DFT results

FeBi2F8 [C2/m] by r2SCAN+rVV10 -> E_form -2.55 eV/atom
rhombohedral Re3S4Te4Ti [R3m] by MACE-MPA-0 (machine-learned potential) -> E_form -0.54 eV/atom
rhombohedral F6MgTc [R-3] by DFT (PBEsol) -> E_form -2.53 eV/atom
rhombohedral Al4CoPtRh2 [R-3m] by DFT (PBEsol) -> E_form -0.91 eV/atom
trigonal F6Ni2Pb [P-31m] by r2SCAN+rVV10 (remark: doubtful: it includes the strain energy of another functional's geometry) -> E_form -2.40 eV/atom
monoclinic BiSbSe4 [C2/m] by DFT-LDA (remark: doubtful: it includes the strain energy of another functional's geometry) -> E_form -0.20 eV/atom
Ca3SO6 [R-3] by DFT-LDA -> E_form -2.73 eV/atom
monoclinic ordered In2.5Ga0.5NAs2 [Cm] by PET-OMAD-S (machine-learned potential) -> E_form 0.04 eV/atom
Sn3Se4 [C2/m] by TM (remark: doubtful: it includes the strain energy of another functional's geometry) -> E_form -0.41 eV/atom
rhombohedral H6NiPb [R-3m] by optB88-vdW -> E_form 0.12 eV/atom
monoclinic Ga4InLi2 [C2/m] by DFT (PBEsol) -> E_form -0.12 eV/atom
SrBaZrVO6 [F-43m] by DFT (PBEsol) -> E_form -3.08 eV/atom
rhombohedral Al2S5SeZn3 [R3] by SevenNet-l3i5 (machine-learned potential) -> E_form -0.91 eV/atom
CdGeAs2 [Ama2] by DFT (PBEsol) -> E_form 0.01 eV/atom [lab value: CdGeAs2 (I-42d): formation enthalpy = -64.8 kJ/mol]
tetragonal Al5Ir2Ta [I4/mmm] by RPA@r2SCAN -> E_form -0.62 eV/atom
trigonal ordered Sn1.5Si1.5Pb [P3m1] by r2SCAN meta-GGA -> E_form 0.27 eV/atom